Simulation summary

Task: estimate the ωB97M-V//r2SCAN+rVV10 result for the reaction O-H* + (O)2Si(OEt)2* → (O)3Si(OEt)* + EtOH (later ligand exchange; following O-H* + Si(OEt)4 → O-Si(OEt)3* + EtOH and then O-H* + O-Si(OEt)3* → (O)2Si(OEt)2* + EtOH; the grafted Si is bonded to two O of the surface) on amorphous SiO2 with 4.1 OH per nm² (1.45 nm² cell) (remark: r2SCAN+rVV10 missed its lab check on barriers; may be largely strain; one patch of a glass that a learned potential made).
Answer: forward activation energy 1.80 eV and reverse activation barrier measured from the adsorbed final state 0.88 eV

Task: estimate the RPBE//r2SCAN+rVV10 result for the reaction BH3(g) → BH2* + H* (dissociative adsorption) at two neighbouring atoms of a step's edge (bare Si and bare Si) on Si(001)-(2×1) with SB steps lacking rebonded edge atoms and H passivation away from the reaction site (4.73 nm² surface cell) (remark: r2SCAN+rVV10 missed its lab check on barriers; a barrierless path may exist; a spin crossing wasn't calculated; the saddle may be that of another motion).
Answer: barrier height referenced to the adsorbed state 0.00 eV, E_TS relative to separated reactants -0.71 eV and reverse reaction barrier 0.81 eV

Q: What does RPBE//r2SCAN+rVV10 give for the reaction Si2H6(g) → Si2H5* + H* (dissociative adsorption) at the two atoms of one dimer (bare Si and bare Si) on clean Si(001)-(2×1) with one C atom in the nearest equivalent top-layer site not bonded to the reaction site (2.36 nm² surface cell) (remark: r2SCAN+rVV10 missed its lab check on barriers)?
A: The barrier height referenced to the adsorbed state is 0.04 eV, the E_TS relative to separated reactants is 0.17 eV, the reverse reaction barrier is 1.84 eV and the overall activation energy, largest rise from any state to a later one is 0.17 eV.

Q: What does r2SCAN+rVV10 give for the etch step *AlBr2 + *Br → AlBr3(g) (the Al is an adatom, and takes Br from the terrace) on Al(111) with 3.6 Br per nm² on its terrace (1.10 nm² cell) (remark: not checked against measurements)?
A: The barrier height is 0.04 eV, the reverse reaction barrier with the products still adsorbed is 0.38 eV and the largest cumulative energy rise from any state to a later one on the reaction and desorption pathway is 1.41 eV.

Task: estimate the ωB97M-V//r2SCAN+rVV10 result for the reaction OH* + AcOH → OAc* + H2O (AcOH = acetic acid) on β-Si3N4(0001) with surface group densities of 6.0 nm⁻² (OH) and 6.0 nm⁻² (NH) (1.50 nm² supercell) (remark: r2SCAN+rVV10 missed its lab check on barriers; the slab has a lower form).
Answer: surface reaction barrier starting from the adsorbed state 1.97 eV and E_TS relative to the separated reactants 1.16 eV

Task: estimate the rev-vdW-DF2//r2SCAN+rVV10 result for the reaction Ru(dmpd)2 → C14H21Ru* + H* (by C-H scission; Ru(dmpd)2 = bis(2,4-dimethylpentadienyl)ruthenium) on bare TiSi2(001) in the C54 phase (1.57 nm² supercell) (remark: r2SCAN+rVV10 missed its lab check on barriers; a higher saddle may lie on the way; crowded by its periodic images; includes a rearrangement of the surface; other bonds change too; the adsorbed molecule has a nearly broken bond; the slab has a lower form).
Answer: surface reaction barrier starting from the adsorbed state 1.16 eV

Q: What does HSE06-D3(BJ)//r2SCAN+rVV10 give for the etch step HF(g) → F (on 1 Hf) + H (on 1 O) (HF splitting its H-F bond, starting over Hf and O) on amorphous HfO2 with 6.7 OH per nm² (1.19 nm² cell) (remark: not checked against measurements; one patch of a glass that a learned potential made)?
A: The E(TS) − E(adsorbed state) is 0.25 eV, the transition state energy with respect to the separated reactants is -0.59 eV and the E_a,rev is 0.37 eV.

Task: estimate the HSE06-D3(BJ)//r2SCAN+rVV10 result for the reaction C6H13S* + H* → HexSH at a full inhibitor layer of hexanethiol (bound by HexSH + OH* → C6H13S* + H2O; 4.5 per nm²) on a-Al2O3 with an OH site density of 7.2 sites/nm² (1.11 nm² supercell) (remark: r2SCAN+rVV10 missed its lab check on layers' densities and losses; one patch of a glass that a learned potential made; the slab has a lower form).
Answer: barrier height 1.05 eV, E_rxn, adsorbed final state 0.28 eV, energy of reaction to the separated products 1.71 eV and ΔE_des (gaseous product) 1.43 eV